First-principles data

- K2 Se3 Sn2 (space group P213), (201) surface plane: r²SCAN+rVV10 specific surface energy 0.35 J/m2
- Ba1 Ir2 Ni2 O12 Rb3 (space group R3m), (10-14) surface plane: DFT (r2SCAN) specific surface energy 0.55 J/m2